| Crystal | Symmetry | System | Method | Nearest-neighbor Re-Se distance (charge state +3) [Å] | Displacement of Re from the lattice site in charge state +3 [Å] | Nearest-neighbor Re-Se distance (charge state +2) [Å] | Displacement of Re from the lattice site in charge state +2 [Å] | Nearest-neighbor Re-Se distance (charge state +1) [Å] | Displacement of Re from the lattice site in charge state +1 [Å] |
|---|---|---|---|---|---|---|---|---|---|
| MgZn7Se8 | F-43m | Re on Mg's site, an ordered alloy | hybrid DFT (HSE06) | 2.35 | 0.02 | 2.37 | 0.02 | 2.40 | 0.01 |